DFT results

According to DFT-r2SCAN, MoCo5 (space group Cmmm) (-1.5% biaxial strain parallel to (100)) has a largest Mo–ligand distance in the first coordination shell of 2.577 Å and a perpendicular strain ε⊥ along the (100) normal of 1.796 %. At the DFT-r2SCAN level, Mo2As3 (space group C2/m) (-1.6% biaxial strain parallel to (001)) shows a largest Mo–ligand distance in the first coordination shell of 3.260 Å and a perpendicular strain ε⊥ along the (001) normal of 0.815 %. According to r²SCAN+rVV10, Re2MoTe6 (space group C2/m) (at 2 gigapascals) has a largest Mo–ligand distance in the first coordination shell of 3.418 Å and a relative volume variation of -4.745 %. According to DFT-r2SCAN, Mo2NiPt (space group Pmm2) (at 6 gigapascals) has a largest Mo–ligand distance in the first coordination shell of 2.816 Å and a relative volume variation of -2.066 %.